DFT results

HSE06 on r2SCAN geometries gives a Ga atom (bonded to 4 O; 3.90 Å from the defect) at an O vacancy (charge +2; the missing O was bonded to 1 In and 2 Zn; nearest metals In at 2.2 Å, Zn at 2.4 Å, Zn at 2.5 Å, Ga at 2.7 Å and Ga at 2.8 Å) in amorphous form of InGaZnO4 (remark: such values missed their lab check; a learned potential made the glass; the sign means little, as η is near 1) a gallium-71 quadrupolar coupling C_Q of 10.8 MHz.